Calculated properties

PBEsol on r2SCAN+rVV10 geometries gives a shorted capacitor of wurtzite Al0.67Sc0.33N (0001) between Mo(110) electrodes (8 cation planes thick, ordered alloy with zigzag chains of the rarer cation, bcc Mo strained to fit the film, abrupt single-domain model, with Ru in place of the metal of the electrode's first plane at its top interface) (remark: not checked against measurements; an electrode reconstructed; such voltages were far off in lab checks, mostly with the wrong sign) a V_bi at D = 0 (top electron barrier minus bottom) of 0.23 V.
TASK on r2SCAN+rVV10 geometries predicts that an MFM capacitor at V = 0 (film: Pca21 Hf0.5Zr0.5O2 (001), both electrodes: W (110)) (8 cation planes thick, ordered alloy, bcc W strained to fit the film, abrupt single-domain model, polarization counted from cubic fluorite, with W in place of all the outermost cations and 1 O added for each outermost cation at its top interface) (remark: not checked against measurements; such voltages were far off in lab checks, mostly with the wrong sign) has a V_bi at D = 0 (top electron barrier minus bottom) of 0.33 V.
PBEsol on r2SCAN+rVV10 geometries gives a tetragonal P4mm PbZr0.5Ti0.5O3(001) ferroelectric capacitor with Ag(001) electrodes under short-circuit boundary conditions (16 cation planes thick, ending in (Zr,Ti)O2 below and PbO above, ordered alloy, fcc Ag strained to fit the film, single domain) (remark: not checked against measurements; sensitive to the k-mesh; an interface reacted; a band edge may be pinned at the Fermi level; such voltages were far off in lab checks, mostly with the wrong sign) a V_bi at D = 0 (top electron barrier minus bottom) of 0.30 V.
RPBE on r2SCAN+rVV10 geometries predicts that a shorted capacitor of wurtzite Al0.67Sc0.33N (0001) between Ti-ended TiN(111) electrodes (8 cation planes thick, ordered alloy with zigzag chains of the rarer cation, rock-salt TiN strained to fit the film, abrupt single-domain model, with W in place of the metal of the electrode's first plane at its top interface) (remark: not checked against measurements; the electrode is strained by up to 5.6%; an electrode reconstructed; such voltages were far off in lab checks, mostly with the wrong sign) has a V_bi at D = 0 (top electron barrier minus bottom) of -0.10 V.
RPBE on r2SCAN+rVV10 geometries gives a tetragonal P4mm BaTiO3(001) ferroelectric capacitor with Pt(001) electrodes under short-circuit boundary conditions (BaO-terminated, 17 cation planes thick, fcc Pt electrodes lattice-matched to the film, sharp monodomain model, top interface's terminal cations fully replaced by Sr) (remark: not checked against measurements; such voltages were far off in lab checks, mostly with the wrong sign) a V_bi at D = 0 (top electron barrier minus bottom) of -0.17 V.
PBEsol on r2SCAN+rVV10 geometries predicts that a shorted wurtzite-Al0.67Sc0.33N (0001) capacitor with Pt(111) as the lower and W(110) as the upper electrode (8 cation planes thick, ordered alloy with zigzag chains of the rarer cation, fcc Pt and bcc W strained to fit the film, abrupt single-domain model) (remark: not checked against measurements; an electrode reconstructed; such voltages were far off in lab checks, mostly with the wrong sign) has a V_bi at D = 0 (top electron barrier minus bottom) of -0.70 V.
PBEsol on r2SCAN+rVV10 geometries predicts that a tetragonal P4mm PbZr0.5Ti0.5O3(001) ferroelectric capacitor with V(001) electrodes under short-circuit boundary conditions (16 cation planes thick, ending in (Zr,Ti)O2 below and PbO above, ordered alloy, bcc V strained to fit the film, single domain) (remark: not checked against measurements; the electrode is strained by up to 5.3%; a band edge is near the Fermi level in r2SCAN+rVV10, so carriers may spill into the film; an interface reacted; carriers spilled into the film in r2SCAN+rVV10, so barriers and fields reflect a pinned band edge, not the interface; such voltages were far off in lab checks, mostly with the wrong sign) has a V_bi at D = 0 (top electron barrier minus bottom) of 0.95 V.